Computed values

- Mo4V (R-3m, rhombohedral): DFT (PBEsol) volume per atom 14.8 Å^3/atom
- ordered Hg0.75Zn0.25Se0.5Te0.5 (R3m, rhombohedral): DFT (r2SCAN) volume per atom 30.8 Å^3/atom
- AlZn4 (C2/m, monoclinic): DFT (PBEsol) volume per atom 14.6 Å^3/atom
- Zr2TiPdNi3P4 (Pm): SevenNet-l3i5 (machine-learned potential) volume per atom 14.8 Å^3/atom
- WZr5 (P-1, triclinic): DFT (r2SCAN) volume per atom 21.9 Å^3/atom
- CuFe3Sc2 (P6_3/mmc, hexagonal): DFT (PBEsol) volume per atom 13.6 Å^3/atom
- Rh2MnSc (Fm-3m, cubic): SevenNet-l3i5 (machine-learned potential) volume per atom 15.5 Å^3/atom
- Ag3CuZn4 (R-3m, rhombohedral): optPBE-vdW volume per atom 15.9 Å^3/atom